Simulation summary

Compound	System	Functional	Remark	log₁₀[r(1 Torr, 25 °C)/s⁻¹] for reaction from the gas phase (r per free site)	log₁₀[r(1 Torr, 250 °C)/s⁻¹] for reaction from the gas phase (r per free site)	log₁₀[r(1 Torr, 600 °C)/s⁻¹] for reaction from the gas phase (r per free site)
Si(110), with one H on each top Si atom	etch step (*Si)(*SiH)2SiH + HBr(g) → (*Si)(*SiH)2SiBr + H2(g) (HBr replacing H), 1.25 nm² cell	transition-state theory on RPBE//r²SCAN+rVV10	r2SCAN+rVV10 missed its lab check on barriers	-20.4	-10.2	-4.7